Computed values

With HISS, we obtain for a Ga vacancy near the interface of Al2O3 on As-terminated In0.5Ga0.5As(001) (5.4 Å into the In0.5Ga0.5As from interface 1, the upper As-terminated (001) face of In0.5Ga0.5As against Al2O3, at a site bonded to 4 As) (remark: one site in one model; a metastable level in HSE06; the same calculation in HSE06 missed its lab check) a trap energy ET − EV for the -2/-3 transition, with respect to the In0.5Ga0.5As valence band of 0.74 eV. With r2SCAN on r2SCAN+rVV10 geometries, we obtain for an N atom (bonded to 2 C and Zr; one of 3 alike) of intact adsorbed Zr(NMe2)4 on α-cristobalite SiO2(101) with 4.9 F per nm² (coverage 0.61 per nm²) (remark: at best metastable, as a reacted form is lower) a N Bader charge (ground state) of -1.29 e, an atoms-in-molecules (AIM) charge on N with the core vacancy present and its charge counted of -1.20 e, a change in adsorbate Bader electron population from the ground state to the core-hole state (overestimates electron transfer) of 0.07 and a full span of initial-state N 1s XPS shifts within the set of like atoms (highest − lowest) of 0.32 eV. Calculations on a Pt interstitial defect in corundum (aluminium oxide) (charge -1, spin 1/2, about C1 symmetry, nucleus: Al with 4 O at 1.77 to 2.00 Å, 2.29 Å from the atom with the most spin) with HSE06 (remark: this charge is never the stable one; the isotropic part lacks core polarization) yield an isotropic component of the aluminum-27 hyperfine interaction of 125 MHz and a ²⁷Al anisotropic hyperfine constant b (A∥ = a + 2b) of 5.90 MHz. With DD-r2SCAN, we obtain for N replacing O next to Y replacing Hf in hafnium zirconate (Pc) (ordered alloy, ground-state structure in each charge state) (remark: not checked against measurements) a lowest eigenvalue of the elastic dipole tensor in charge state +2, with the Fermi level at the VBM (positive for lattice expansion) of 9.5 eV, a middle principal elastic dipole moment at charge +2, Fermi level at VBM (sign convention: positive expands the crystal) of 20.2 eV and a largest elastic dipole eigenvalue at charge +2, Fermi energy at the valence-band maximum (positive if the lattice expands) of 21.2 eV. With harmonic transition-state theory on RPBE//rev-vdW-DF2, we obtain for the reaction SiH3Cl* → SiH3* + Cl* on Si-terminated tetragonal MoSi2(112) precovered with 3.6 (Cp) per nm² (slab cell with a surface area of 1.65 nm²) (remark: the layer rearranges into a higher form than its reference, and a lower one may exist; the barrier may be too high, as the path starts above the reactants' lowest state; the search may have missed a lower arrangement of the layer) a lg(k_rev/s⁻¹) at 300 °C, site-normalised, unit coverages of -0.2. With r²SCAN, we obtain for ZrO2:(Ga,V) in the polar Pca2₁ phase, on 9.38% and 9.38% of cation sites respectively (0 GPa, Zr26Ga3V3O64 quasirandom supercell, single configuration) (remark: the polar phase is strongly distorted) an average low-frequency dielectric constant at constant strain of 40.7, a static dielectric constant for E ∥ a (long axis), clamped cell of 33.3, a constant-strain static dielectric constant, b-axis component of 37.4 and a static k value along the polar c axis at fixed strain of 51.5. Calculations on Ru replacing Zr in zircon (ZrSiO4) with DD-RSH-CAM (remark: less sure for a partly filled d or f shell; a charge may not be stable; the carriers may be the host's own) yield an E(4-/2-) - E_VBM of 7.70 eV and an E_CBM - E(4-/2-) of 0.29 eV. With rev-vdW-DF2, we obtain for the band of the scissor of NH2 bonded to Si (3 modes per cell) at the reacting site before the step N-H* + SiMe3(NMe2) → N-SiMe3* + HNMe2 on Si(100)-(2×1) with 0.5 ML NH2 and 0.5 ML H (one of each on every dimer, NH2 all on one side of the row) (1.2 nm² per periodic cell) (remark: not checked against measurements) an IIR per cell (E ⊥ surface) of 25 km/mol. Calculations on an O atom (bonded to 1 In and 3 Zn; 2.79 Å from the defect) at interstitial H (charge -1; as H on metal; nearest metals Zn at 1.7 Å, Zn at 1.7 Å, Zn at 2.6 Å, Zn at 2.7 Å and Zn at 3.0 Å) in a-InGaZnO (In:Ga:Zn = 2:1:3) with HSE06 on r2SCAN geometries (remark: such values missed their lab check; a learned potential made the glass; usually not the lowest form at this charge; includes a lasting rearrangement of the glass) yield an oxygen-17 quadrupolar coupling C_Q of -1.84 MHz. With r²SCAN, we obtain for interstitial Mn in rutile SnO2 (P42/mnm) (in the lowest form on its migration path) (remark: not checked against measurements) a relaxation volume for q = +2, EF at the VBM of 12.5 Å3 and a relaxation volume (charge state +2, electron reservoir at the CBM) of 29.6 Å3. With TASK, we obtain for interstitial O near the interface of SiO2 with the ±c faces of 4H-SiC (2.2 Å into the 4H-SiC from interface 2, the C face, (000-1), of 4H-SiC against SiO2, bonded to 3 Si at charge +2, bonded to 1 C + 2 Si at charge -2) (remark: one site in one model; includes a wider rearrangement of the stack; involves a charge that breaks a bond of the interface's own; the defect moves or rebonds away from this site; its depth differs with its charge; the same calculation in HSE06 missed its lab check) an E(+2/+1) − EV in terms of the 4H-SiC valence band edge of 0.61 eV and an E(+1/0) − EV in terms of the 4H-SiC valence band edge of 1.56 eV. Calculations on the etch step (*Ge)(*Si)GeH2 → the surface without it + GeH2(g) (GeH2 leaving; once the site has reacted with 1 H2) on H-terminated Si0.5Ge0.5(100)-(2×1) with one H per dimer atom (at the Ge that starts bonded to H at 1.53, H at 1.54, Si at 2.39 and Ge at 2.43 Å, whose 2.39 Å bond breaks, whose 2.43 Å bond breaks, 1.22 nm² cell) with rev-vdW-DF2//r2SCAN+rVV10 (remark: r2SCAN+rVV10 missed its lab check on barriers; no saddle was found; one random arrangement of the alloy) yield a kinetic barrier of 3.58 eV. Calculations on the reaction SiMe3(NMe2) → SiMe3* + NMe2* (dissociative adsorption) on clean Ir(111) (in-plane supercell area 1.02 nm²) with RPBE//r2SCAN+rVV10 (remark: r2SCAN+rVV10 missed its lab check on barriers; a structure isn't fully relaxed) yield an Ea from the adsorbed state of 1.32 eV, an apparent barrier referenced to separated reactants of 2.00 eV, a reverse activation energy from an intermediate of 1.60 eV and an overall kinetic barrier (largest cumulative energy climb between any state and a later one) of 2.00 eV. With HSE06, we obtain for interstitial Ir in monoclinic HfO2 (P21/c) (charge 0, spin 1/2, about C1 symmetry, nucleus: O with 1 Ir at 2.07 Å and 3 Hf at 2.15 to 2.20 Å, 2.07 Å from the atom with the most spin) (remark: this charge is never the stable one) a ¹⁷O hyperfine coupling (Axx + Ayy + Azz)/3 of -8.49 MHz, an anisotropic ¹⁷O hyperfine coupling constant b (A∥ = a + 2b) of -0.99 MHz, a CQ(¹⁷O) of -4.84 MHz, a η of 0.63, a Voronoi spin population of the atom of 0.005 electrons and a s-orbital spin population in the atom's PAW sphere of 0.001 electrons. With rev-vdW-DF2, we obtain for a 2-atom Au cluster on β-Si3N4(10-10) with 4.5 NH2 and 4.5 NH per nm² (lowest form found, unreacted with the surface) (remark: the same calculation in r2SCAN+rVV10 missed its lab check; may include a change of the surface itself) an Eb/n relative to isolated adatoms (positive = attractive) of 1.29 eV, an E_(N−1) + E1 − EN (adsorbed clusters and isolated adatom) of 2.59 eV, an excess energy per atom relative to the bulk metal of 0.92 eV and a per-atom atomization energy of the supported cluster, to free atoms and the bare surface of 2.45 eV. Calculations on the Ti5Si3(0001) slab with one As atom substituted at the Ti site 5.1 Å below its Si/Ti-terminated surface (As displaced from the lattice site after relaxation) with rev-vdW-DF2 yield an As height above the topmost atoms of the clean surface of -4.10 Å, an As displacement from the ideal lattice site of 1.70 Å, a nearest-neighbor As–Ti distance of 2.46 Å, a nearest-neighbor As–Si distance of 2.83 Å, a Bader charge on As of -1.11 e and a maximal displacement magnitude among host atoms of 0.36 Å. With PBE0-D3(BJ)//ωB97X-D3(BJ), we obtain for RhCl(CO) + HBr → RhHBrCl(CO) (gas phase, oxidative addition) (remark: the same calculation in ωB97M-V missed its lab check on activation energies) a Δ‡H at 298 K (triplet PES, referenced to separated reactants) of 1.9 kJ/mol. With HSE06, we obtain for La replacing Hf next to a H interstitial defect in tetragonal hafnium orthosilicate (I41/amd) (charge -1, spin 1/2, about C1 symmetry, nucleus: Hf with 8 O at 2.10 to 2.40 Å, 4.07 Å from the atom with the most spin) (remark: this charge is never the stable one; the isotropic part lacks core polarization) a hafnium-177 hyperfine interaction tensor eigenvalue closest to zero of 18.4 MHz, a ¹⁷⁷Hf HFC principal value Aii (second largest in magnitude) of 18.4 MHz and a largest-magnitude principal value of the ¹⁷⁷Hf hyperfine tensor of 23.2 MHz. Calculations on Au diffusion by exchange with a vacancy in cubic nickel disilicide (Fm-3m) (Si-site substitutional–vacancy pair, vacancy also on the Si site) with optB86b-vdW on r2SCAN geometries (remark: the same calculation in r2SCAN missed its lab check) yield an activation energy of diffusion at a fixed vacancy concentration of 1.44 eV. Calculations on one Ne atom in amorphous Ga2O3 (at one cell's bottleneck, in a ring of 5 Ga and 5 O atoms, centred 1.47 Å from the nearest atom of the undisturbed glass, closest contact Ne to O 2.34 Å) with r2SCAN on r2SCAN+rVV10 geometries (remark: not checked against measurements; a learned potential made the glass; bonds of the glass change) yield a percolation barrier for permeation through the glass, measured from the free gas of 2.16 eV and an energy barrier for diffusion along the easiest path through the glass (highest point minus lowest-energy site) of 1.65 eV. With HSE06, we obtain for Gd replacing Sn in inverse spinel dizinc stannate (P4122) a minimum Gd–O interatomic distance in charge state +1 of 2.18 Å, an off-center displacement of Gd (charge state +1) of 0.28 Å, a minimum Gd–O interatomic distance in charge state -1 of 2.19 Å and an off-center displacement of Gd (charge state -1) of 0.15 Å. With harmonic transition-state theory on optB88-vdW//rev-vdW-DF2, we obtain for CH3CH2I* → CH3CHI* + H* on Ru(0001) precovered with 2.9 tmm nm⁻² (1.02 nm² cell, tmm: trimethylenemethane) (remark: the same calculation in rev-vdW-DF2 missed its lab check on clean surfaces' barriers; further bonds break past the saddle) a log10 of the forward rate constant in s⁻¹ at 200 °C of -5.1, a log10 of the forward rate constant in s⁻¹ at 300 °C of -2.2, a log10 of the forward rate constant in s⁻¹ at 400 °C of -0.2, a lg(k_rev/s⁻¹) at 300 °C, site-normalised, unit coverages of 4.2 and a log10 of the reactive sticking probability at 300 °C, assuming no blocking by the layer of -14.7. With RPBE//r2SCAN+rVV10, we obtain for the reaction Cu(Me2amd)2* + 2 H* (on O) → Cu vacancy holding 2 H + Cu(Me2amd)2(g) (Me2amd = N,N'-dimethylacetamidinate) at a top Cu atom (originally bonded to 3 O) on bare CuO(111) (1.39 nm² cell) (remark: not checked against measurements; a state may be metastable; another spin state is close in energy; crowded by its periodic images; its electronic state is in doubt; r2SCAN+rVV10 distorts this crystal's cell) a desorption energy of the volatile etch product of -0.08 eV. Calculations on Pt(CH2CHCH2)2 + CH4 → PtH(CH2CHCH2)2(CH3) (gas phase, oxidative addition) with transition-state theory with Eckart tunneling on ωB97M-V//ωB97X-D3(BJ) (remark: this method missed its lab check on rates; may be far slower at low pressure) yield a log₁₀ of the rate coefficient in cm³ molecule⁻¹ s⁻¹ at 100 °C in the high-pressure limit of -38.1, a log₁₀ of the rate coefficient in cm³ molecule⁻¹ s⁻¹ at 200 °C in the high-pressure limit of -32.7, a log₁₀ of the rate coefficient in cm³ molecule⁻¹ s⁻¹ at 300 °C in the high-pressure limit of -29.1 and a log₁₀ of the rate coefficient in cm³ molecule⁻¹ s⁻¹ at 400 °C in the high-pressure limit of -26.5.